| Crystal | Space group | Theory | Energy of formation [eV per atom] | experimental value |
|---|---|---|---|---|
| tetragonal BiNd2Li3Te2O12 | I41/acd | r²SCAN | -2.19 | - |
| rhombohedral Sn5Sb2 | R-3m | rev-vdW-DF2 | 0.00 | - |
| HfV2O7 | R-3 | r2SCAN+U+rVV10 | -2.76 | - |
| Y9Sn4Se10 | Cm | r²SCAN | -1.72 | - |
| tetragonal potassium cuprate(III) | P4/mbm | r2SCAN+U | -1.08 | - |
| tetragonal V2AlO4 | I41/amd | r2SCAN+U | -2.77 | - |
| B20 NiSi | P213 | r²SCAN | -0.37 | NiSi (Pnma): formation enthalpy = -20.5 kcal/mol (298 K, listed as formation energy) |
| tetragonal PtRh5Hf2B | I4mm | r²SCAN | -0.95 | - |